Simulation summary

Y-site Fe (Fe_{Y}) in cubic Y₂O₃ (in its lowest form at each charge) was studied in HSE06 hybrid DFT (remark: the supercell may bias an open shell's anisotropy; not checked against measurements), where its min. slope of formation energy vs. (001) biaxial tensile strain across orientational variants of the defect, q = -1, E_F = VBM equals 37 meV/%, its largest (most positive) strain derivative of the formation energy among defect orientations, (001) biaxial tension, charge state -1, Fermi level at the valence band maximum equals 49 meV/%, its strain derivative of the defect formation energy for uniaxial stress along [110] (tensile strain positive), charge state -1, E_F at the VBM, minimum over defect orientations equals 3 meV/% and its maximum strain derivative of the defect formation energy over orientations, uniaxial tension along [110], charge state -1, Fermi level at the VBM equals 30 meV/%.